DFT results

DFT-r2SCAN run on AgCaAs (P-62m) finished: magnetization M = 0.00 μB per atom
DFT-r2SCAN run on CoNbB2 (Pnma) finished: maximum atomic magnetic moment μ_max = 1.12 μ_B, saturation magnetization = 0.00 T, absolute spin polarisation at the Fermi level = 0.00 %, E(lowest non-FM order) − E(FM) = -18 meV per magnetic atom
DFT-r2SCAN run on TaMgN2 (I4_1/amd) finished: shear modulus = 192 GPa, Young modulus = 464 GPa
an optimally tuned hybrid (PBE-based) run on ScSrIO6 (P312) finished: optimally tuned short-range exact-exchange fraction = 28.0 %, spread of the Wannier function used for tuning = 1.35 Å²
DFT-r2SCAN run on GaCrO3 (C2/m), (100) surface finished: E_vac − E_VBM = 5.37 eV
DFT-r2SCAN run on In3ScS6 (I4_1/amd) finished: formation energy per atom = -1.10 eV/atom
PBE0 run on X2-scandium oxyorthosilicate (C2/c) finished: ε_s = 13.1
DFT-r2SCAN run on HgZn3S4 (Pmn21) finished: compression modulus = 73 GPa
G0W0 from r2SCAN (with r2SCAN's spin-orbit coupling added) run on BiGeSbO6 (P312) finished: calculated lowest direct energy gap at the G0W0 level including spin–orbit interaction = 4.13 eV, smallest vertical gap minus band gap by single-shot GW including spin-orbit effects = 0.34 eV
DFT-r2SCAN run on VTi3 (Cmcm) finished: formation energy per atom = -0.01 eV/atom
DFT-r2SCAN run on AlFe4(121) (I4/m) finished: work function Φ = 4.73 eV
r2SCAN+rVV10 run on In3Se2 (R-3m), (0001) surface finished: work function Φ = 5.51 eV
DFT-r2SCAN run on Co15Ti2Y2(10-11) (R-3m) finished: E_surf = 2.05 J/m²
DFT-HSE06 run on AgCd2GaO4 (I-42m) finished: magnetization M = 0.00 μB per atom
DFT-r2SCAN run on MoGd2O6 (C2/c) finished: shear modulus = 55 GPa, Young modulus = 142 GPa
r2SCAN+rVV10 run on Ga4HgSb4Te (Cm) finished: atomic volume = 29.6 Å³ per atom
DFT-r2SCAN run on Nb3InO9 (Cc) finished: compression modulus = 126 GPa
r2SCAN+rVV10 run on SnAu2Sr2 (P4/mbm) finished: atomic volume = 27.0 Å³ per atom
r2SCAN with the coupling to phonons run on Y4N3 (R-3m) finished: Sommerfeld constant from r2SCAN with any spin-orbit coupling correction included = 4.19 mJ/(mol K²)
at 1064 nm, r2SCAN carried to HSE06's gap by Miller's rule run on ordered Hf0.25Zr0.75O2 (I-42m) finished: maximum SHG coefficient d for parallel pump and harmonic polarizations at 1064 nm = 0.47 pm/V, powder SHG coefficient at 1064 nm = 0.35 pm/V, nonlinear optical figure of merit d²/n³ for phase matching at 1064 nm = 0.01 pm²/V²
DFT-PBEsol run on MnP-type nickel monosilicide(011), spin polarisation off finished: work function Φ = 4.74 eV; vs measured: NiSi (Pnma): work function 4.84 eV
DFT-r2SCAN run on CrBa3S5 (P6_3/mcm) finished: ΔR between polarizations at 633 nm = 14 points, average interband ε_2 from 800 to 2500 nm = 0.2, average 700–1350 nm optical absorption per particle volume for a small spherical nanoparticle in water = 10.4 μm² per μm³, average 400–700 nm optical absorption per particle volume for a small spherical nanoparticle in water = 5.9 μm² per μm³
r2SCAN+rVV10 run on RaF2 (Fm-3m), (110) surface finished: E_surf = 0.51 J/m²
DFT-r2SCAN run on Zr3S4 (Cmmm) finished: calculated density = 4.84 g/cc, E_compound − E_competing phases = 54 meV per atom, atomisation energy per atom = 5.94 eV/atom, electronic DOS g(E_F) = 0.48 per eV per atom
DFT-HSE06 run on ZnTbRbTe3 (Cmcm) (remark: 4f levels left out) finished: calculated lowest direct bandgap = 2.08 eV
DFT-HSE06 run on Sc2SiTe (R-3m) finished: magnetization M = 0.00 μB per atom
DFT-r2SCAN run on Hf2Ni3P3 (Pnma), (100) surface, no spin finished: E_surf = 1.93 J/m²
DFT-r2SCAN run on Co5Fe5Mo2Y (P-1) finished: shear modulus = 61 GPa, Young modulus = 162 GPa
DFT-r2SCAN run on Hg2Sr5(11-1) (C2/c) finished: E_surf = 0.45 J/m²
optB86b-vdW run on 3R-Nb2CS2 finished: calculated density = 5.48 g/cc, E_compound − E_competing phases = 9 meV per atom, electronic DOS g(E_F) = 0.30 per eV per atom
DFT-r2SCAN run on FeSb3O7 (C222_1) finished: maximum atomic magnetic moment μ_max = 3.79 μ_B, saturation magnetization = 0.00 T, E(lowest non-FM order) − E(FM) = -105 meV per magnetic atom
DFT-r2SCAN run on AlHg2CuSe4 (I-4) finished: highest principal lattice thermal conductivity (LTC) at room temperature from an r2SCAN phonon BTE calculation = 0.81 W/mK